{"compound": "NF₃ on fluorinated bixbyite In₂O₃(111) (3.4 bridging F/nm²)", "system": "coverage 0.56 × 10¹⁴ cm⁻², molecular state", "method": "rev-vdW-DF2//r²SCAN+rVV10", "remark": "not checked against measurements; at best metastable, as a reacted form is lower in r2SCAN+rVV10", "adsorbate binding energy Eb (more negative = stronger binding) [eV]": -0.27}
{"compound": "Ir_Al in Al₃Ta(110) (Al-terminated, top-plane site)", "method": "rev-vdW-DF2", "remark": "this method missed its lab check on pure metals", "Ir_Al defect formation energy with chemical potentials from solid Ir and solid Al [eV]": 0.20, "solute segregation energy (zero at the corresponding site 5.3 Å deep, negative where this site is more stable) [eV]": 0.36}